Rh(CO)2 adsorbed on Al/Rh-terminated RhAl(110)
functional: rev-vdW-DF2
shortest interfacial Rh–Al bond, adsorbate Rh to surface Al: 2.38 Å
shortest Rh(adsorbate)–Rh(surface) bond length: 2.76 Å
shortest interfacial C–Rh bond, adsorbate C to surface Rh: 2.04 Å
d_Rh–C of the adsorbed species: 2.03 Å
d_C–O of the adsorbed species: 1.17 Å